DFT results

[PET-OMAD-S (machine-learned potential)] cubic BaNbO3: K_0 = 178 GPa
[hybrid DFT (HSE06)] BaAgIn2Ge (barium silver indium germanide) (space group Imm2, #44): K_0 = 47 GPa
[MACE-MPA-0 (machine-learned potential)] LaPtGe3 (space group I4mm): K_0 = 96 GPa
[DFT-PBEsol] VPdAl2 intermetallic (space group P4/mmm, #123): K_0 = 159 GPa
[PET-MAD-S 1.6 (machine-learned potential)] AgIn2GaF6 (silver indium gallium fluoride) (space group P-3m1, #164): K_0 = 8 GPa
[HISS] SrAu2Ga intermetallic (space group R-3m, #166): K_0 = 59 GPa
[DFT-PBEsol] Rb2TaNbO6 (space group Imm2): K_0 = 124 GPa
[hybrid DFT (HSE06)] BaCuSn2Ge (barium copper tin germanide) (space group I4mm, #107): K_0 = 55 GPa
[DFT (r2SCAN)] La2CoRh2Ni intermetallic (space group C2/m, #12): K_0 = 132 GPa
[PET-OMat-S (machine-learned potential)] Hg3TeS2 (space group C2, #5): K_0 = 7 GPa
[PET-OMat-S (machine-learned potential)] WTiSiGe3 (space group Amm2, #38): K_0 = 137 GPa
[DFT-PBEsol] VPtGa (space group P63/mmc) (remark: not the ground state; doubtful): K_0 = 207 GPa
[DFT-PBEsol] AlCdInO4 (aluminum cadmium indium oxide) (space group R3m, #160): K_0 = 163 GPa
[PET-MAD-S 1.6 (machine-learned potential)] AgInSe2O8 (space group C2/m): K_0 = 32 GPa
[rVV10] NbPtS2Se2 (space group P-3m1): K_0 = 44 GPa
[PET-MAD-S 1.6+D3(BJ) (machine-learned potential)] YTeBr (space group Pmmn, #59): K_0 = 23 GPa
[rVV10] Sb4S4I3Cl (space group Cm): K_0 = 25 GPa
[DFT-PBEsol] Sr2RuAgSi2 (strontium ruthenium silver silicide) (space group P-4m2, #115): K_0 = 28 GPa
[PET-OMat-S (machine-learned potential)] TaNbNi4Al6 intermetallic (space group I4/mmm, #139): K_0 = 157 GPa
[hybrid DFT (HSE06)] Y2AsO2 (space group I4/mmm, #139): K_0 = 82 GPa
[HISS] MgCdHg2S4 (magnesium cadmium mercury sulfide) (space group I-42m, #121): K_0 = 64 GPa
[DFT (r2SCAN)] pyrite-type RuS2, pressure: 3 GPa: K_0 = 198 GPa
[PET-OMat-S (machine-learned potential)] Na2Mg2PSb (space group P4mm, #99): K_0 = 31 GPa
[DFT (r2SCAN)] SnSi3 (tin silicide) (space group P-6m2, #187): K_0 = 76 GPa
[PET-OMat-S (machine-learned potential)] Ga3AlSb3N (space group Pmm2, #25): K_0 = 56 GPa
[hybrid DFT (HSE06)] MgPo (space group F-43m, #216): K_0 = 32 GPa
[HISS] CaInGeH (space group P3m1, #156): K_0 = 47 GPa
[DFT-PBEsol] MgCdZn2O4 (space group R3m): K_0 = 124 GPa
[DFT-PBEsol] Y3Sc2InN6 (yttrium scandium indium nitride) (space group P3m1, #156): K_0 = 183 GPa
[SevenNet-l3i5 (machine-learned potential)] Li3LuBr6 (space group R3): K_0 = 19 GPa
[MACE-MPA-0 (machine-learned potential)] Mo3Rh2Pt intermetallic (space group P-6m2, #187): K_0 = 265 GPa
[PET-OMat-S (machine-learned potential)] SrCa2Zn intermetallic (space group P4/mmm, #123): K_0 = 19 GPa